DFT results

Compound; Symmetry; Case; Functional; Remark; Result; expt.
cubic CuRh2Ta; Fm-3m, no. 225; -; DFT (r2SCAN); -; "density of states within about 0.2 eV of the Fermi energy 0.241 states/eV per atom; mean magnitude of the group velocity on the Fermi surface 4.854 10⁵ m/s; direction-averaged Drude plasma frequency 3.534 eV; ρ_0λ averaged over transport directions 22.46 10⁻¹⁶ Ω m²"; -
MgLa2SiO6; R-3; -; LDA+U; -; static dielectric constant ε_0 23.7; -
HfTiN2Br2; P2/m; -; HSE06+D3(BJ); -; incompressibility 66 GPa; -
monoclinic S5V2; P21/m, no. 11; (001) biaxial strain, ε = +0.5%; r2SCAN+D3(BJ); -; lowest optical phonon frequency at Γ (imaginary shown as negative) 66.14 1/cm; -
CsZnSb; P-6m2; -; rMGGAC; -; reciprocal of the direction-averaged inverse hole effective mass 0.205 mₑ; -
rhombohedral BiInLu2O6; R3, no. 146; -; hybrid DFT (HSE06); -; calculated E_g 3.65 eV; -
rhombohedral CsF6Fe; R-3m, no. 166; -; DFT (r2SCAN); -; lowest optical phonon frequency at Γ (imaginary shown as negative) -37.58 1/cm; -
tetragonal CaPb4SSe4; I4/m, no. 87; -; PET-OMat-S (machine-learned potential); -; atomic volume 28.8 A^3/atom; -
Li3Sb; Fm-3m; -; HSE06@PBE; -; calculated E_g 1.19 eV; band gap 1.25 eV (β)
tetragonal AgHfSb; P4/nmm, no. 129; -; DFT (r2SCAN); -; lowest optical phonon frequency at Γ (imaginary shown as negative) 57.65 1/cm; -
trigonal LiNaTe2Zn; P3m1, no. 156; -; DFT-PBEsol; -; Debye temperature (elastic) 200.8 K; -
SrNiMn2; R3m; -; DFT (r2SCAN); not the ground state; "density of states within about 0.2 eV of the Fermi energy 0.473 states/eV per atom; mean magnitude of the group velocity on the Fermi surface 4.351 10⁵ m/s; spin polarisation in the vicinity of the Fermi level -11.81 %; largest atomic spin magnetic moment 4.032 μB"; -